Computed values

RPBE predicts that nitrogen grain boundary diffusion in fcc copper at the Σ9 (221)[1-10] symmetric tilt GB (remark: the same calculation in r2SCAN missed its lab check) has a segregation energy from the Cu lattice interior, most stable bulk site as reference (negative = stable segregation) of -0.39 eV.